DFT results

Zn2Sb2O7 [C2/m], +2.4% uniaxial strain along [001] | GGA-PBEsol | volume: 14.5 Å³/atom
Hf3Ni4 [No. 139] | MACE-MPA-0 (machine-learned potential) | volume: 15.6 Å³/atom